NaLiBe$_{2}$P$_{2}$ (11$\bar{2}$0) (space group P$\bar{3}$m1, No. 164), 3.6-Å-thick slab
functional: PBEsol+D3(BJ)
ionization energy: 4.2 eV

Sr$_{2}$ZnNAs (100) (space group P2$_{1}$/m, No. 11), 19.5-Å-thick slab
functional: TM
remark: doubtful: it includes the strain energy of another functional's geometry
surface energy: 0.7 J/m2

Sc$_{5}$As$_{4}$Se (010) (space group Immm, No. 71), 5.4-Å-thick slab
functional: rev-vdW-DF2
work function: 3.9 eV

SrLaCuSe$_{3}$ (space group P$\bar{1}$, No. 2)
functional: DFT-HSE06
computed widest gap near the Fermi level: 1.492 eV
computed gap between filled and empty levels: 1.492 eV

δ′-Ti$_{2}$N (101), 11.2-Å-thick slab
functional: DFT-r2SCAN
mean distance to the nearest neighbour: 2.012 Å
distance between the film's outermost nuclei: 9.895 Å
shortest distance between two atoms: 1.898 Å

Hf$_{4}$S$_{7}$Te (space group Pm, No. 6)
functional: r2SCAN+D3(BJ)
computed gap between filled and empty levels: 0.000 eV

NbVMo3 (space group Cmcm), (001) surface, 4.4 Å film
functional: DFT-r2SCAN
density of states within about 0.2 eV of the Fermi level: 1.081 states/eV per atom

Y$_{2}$IrNi (space group P4/mmm, No. 123), neutral Ir on the Y site ($\mathrm{Ir_{Y}}$), 32-atom supercell
functional: DFT-PBEsol
density of states within about 0.4 eV of the Fermi level: 0.662 states/eV per atom